Simulation summary

Q: What does HSE06 on r2SCAN geometries give for an O atom (bonded to 2 In and 2 Zn; 3.47 Å from the defect) at an O vacancy (charge 0; the missing O was bonded to 2 In and 2 Zn; nearest metals Zn at 1.8 Å, In at 1.9 Å, Zn at 2.1 Å, In at 2.4 Å and Ga at 3.4 Å) in amorphous In-Ga-Zn oxide (In:Ga:Zn = 4:2:3) (remark: such values missed their lab check; a learned potential made the glass)?
A: The ¹⁷O quadrupolar coupling constant C_Q is 2.74 MHz.

Q: What does r2SCAN meta-GGA give for an O atom (bonded to 4 Zn; 2.62 Å from the defect) at an O vacancy holding two H (charge 0; as two H on metals; the missing O was bonded to 1 In and 3 Zn; nearest metals Zn at 1.8 Å, In at 1.8 Å, Zn at 2.2 Å, Zn at 2.7 Å and In at 3.2 Å) in amorphous oxide of In and Zn in the atomic ratio 1:2 (remark: such values missed their lab check; a learned potential made the glass)?
A: The ¹⁷O quadrupolar coupling constant C_Q is -1.70 MHz and the quadrupolar asymmetry is 0.45.